Simulation summary

formula & space group & functional & result \\
\hline
TaZr5 & Cm & r²SCAN & unscreened Drude plasma energy 3.63 eV; minimum unscreened ħω_p over polarizations 3.23 eV; lowest plasmon frequency 17.23 eV; plasmonic figure of merit −ε′/ε″ at 633 nm 0.17; opaque-surface solar absorptance α_sol 36 %; visible transmittance T_vis at a film thickness of 10 nm 23 % \\
Ba2GaPtRh & P4/nmm & r²SCAN & unscreened Drude plasma energy 2.23 eV; minimum unscreened ħω_p over polarizations 1.12 eV; lowest plasmon frequency 9.57 eV; opaque-surface solar absorptance α_sol 57 %; visible transmittance T_vis at a film thickness of 10 nm 39 %; width of the energy range where the principal components of Re ε differ in sign 0.00 eV \\
Au2Mg3PdSc3 & P-62m & r²SCAN & unscreened Drude plasma energy 3.81 eV; minimum unscreened ħω_p over polarizations 3.22 eV; lowest plasmon frequency 4.54 eV; width of the transparent window on the high-energy side of the plasmon 0.00 eV; plasmonic figure of merit −ε′/ε″ at 633 nm 0.66; opaque-surface solar absorptance α_sol 36 % \\
Al8Cr5 & R3m & r²SCAN & unscreened Drude plasma energy 1.51 eV; lowest plasmon frequency 17.55 eV; opaque-surface solar absorptance α_sol 42 %; visible transmittance T_vis at a film thickness of 10 nm 17 %; width of the energy range where the principal components of Re ε differ in sign 0.00 eV; ⟨ε2^inter⟩ (800–2500 nm) 48 \\
LaRuB4 & Pbam & r²SCAN & unscreened Drude plasma energy 2.21 eV; minimum unscreened ħω_p over polarizations 2.16 eV; lowest plasmon frequency 19.11 eV; opaque-surface solar absorptance α_sol 56 %; visible transmittance T_vis at a film thickness of 10 nm 26 %; width of the energy range where the principal components of Re ε differ in sign 0.00 eV \\
TiRuPt & Amm2 & r²SCAN & unscreened Drude plasma energy 4.44 eV; minimum unscreened ħω_p over polarizations 3.21 eV; lowest plasmon frequency 12.26 eV; opaque-surface solar absorptance α_sol 37 %; visible transmittance T_vis at a film thickness of 10 nm 10 %; width of the energy range where the principal components of Re ε differ in sign 0.00 eV \\
Pt5RuZr2 & Pbam & r²SCAN & unscreened Drude plasma energy 3.63 eV; minimum unscreened ħω_p over polarizations 3.46 eV; lowest plasmon frequency 13.03 eV; opaque-surface solar absorptance α_sol 44 %; visible transmittance T_vis at a film thickness of 10 nm 15 %; width of the energy range where the principal components of Re ε differ in sign 0.00 eV \\
Al4Pd3Sr2Zn & P-4m2 & r²SCAN & unscreened Drude plasma energy 4.88 eV; minimum unscreened ħω_p over polarizations 3.65 eV; lowest plasmon frequency 11.88 eV; plasmonic figure of merit −ε′/ε″ at 633 nm 1.0; opaque-surface solar absorptance α_sol 27 %; visible transmittance T_vis at a film thickness of 10 nm 35 % \\